First-principles data

According to PBE+D3(BJ), ordered BiTe0.5Se0.5 (P3m1, trigonal) (+0.75% (0001) biaxial strain) has a lattice constant a of 4.351 Å, a lattice constant c of 22.93 Å, a density of 8.276 g/cm³, a mean distance to the nearest neighbour of 3.022 Å, a shortest distance from Bi to its first shell of neighbours of 2.913 Å and a longest distance from Bi to its first shell of neighbours of 3.394 Å.